Computed values

compound; space group; system; theory; remark; result
ZrMnPt₂; I4/mmm; -; PBEsol; without LO-TO splitting; ω_max(Γ) 235 cm-1
Sc₅Ag₄Cd; P4/mmm; -; PBEsol; -; mean atomic volume 19.7 Å³/atom
Zn₄Se₃Te; Amm2; neutral Te_Se center (site 1 of 2), 32-atom cell, from the pure elements; PET-OMat-S (machine-learned potential); -; formation enthalpy 0.53 eV
ZrSn₃S₇Se; Pm; free-standing 2D crystal, 2 layers; HLE17; -; VBM depth below vacuum 7.79 eV
Pb₂CdSeTe₂; P3m1; (112̄0) surface plane, 4.4 Å film; HSE06; -; "mean nearest-neighbour distance 2.834 Å; separation of the film's two opposite outermost atomic planes 2.639 Å; smallest interatomic separation 2.687 Å"
AgCuGa₄; P4/mmm; (101) surface plane, 3.4 Å film; r²SCAN+rVV10; doubtful; electronic DOS in a window of about ±0.2 eV centered on the Fermi energy 0.429 states/eV per atom
La₂Sc; R32; K_La center (next to 6 La and 6 Sc), 1 in 16; SevenNet-l3i5 (machine-learned potential); -; energy of substitution 1.54 eV
B3NPAs; Cm; (010) surface, 7.4 Å film; SG4; -; VBM depth below vacuum 5.37 eV
ZrIrP; P-62m; (10-10) surface, 16.6 Å film; HSE06; -; computed band gap 0.00 eV
WCoRh₇; Fmm2; -; PBEsol; -; "electronic DOS in a window of about ±0.4 eV centered on the Fermi energy 1.119 states/eV per atom; spin polarisation in the vicinity of the Fermi level -5.24 %; largest atomic spin magnetic moment 0.814 Bohr magnetons"
MgTi₄N₅; Immm; (010) surface plane, 4.2 Å film; r²SCAN+rVV10; -; electronic DOS in a window of about ±0.2 eV centered on the Fermi energy 0.298 states/eV per atom
PdAuAgIn; I4̄m2; (100) surface plane, 8.3 Å film; optPBE-vdW; -; vacuum work function 4.64 eV
ScZnIn₂; Cmcm; (001) surface plane, 12.4 Å film; LDA; -; electronic DOS in a window of about ±0.2 eV centered on the Fermi energy 0.759 states/eV per atom
Zr₃S₄Te₂; P3m1; neutral V_S center (site 2 of 4), 36-atom cell, from the pure elements; r²SCAN+D3(BJ); -; formation enthalpy 4.39 eV
monoclinic Cu₂SiS₃; -; (010) surface plane, 16.6 Å film; HSEsol; doubtful: it includes the strain energy of another functional's geometry; surface energy γ 0.56 J/m^2
HfTi₃O₈; Cm; neutral V_O center (site 1 of 8), 36-atom cell; OFR2; doubtful: the moment doesn't fit the electron count, so bands are partly filled on this k-mesh; "net magnetic moment of the simulation cell (spin only) 0.730 Bohr magnetons; largest atomic spin magnetic moment 0.220 Bohr magnetons"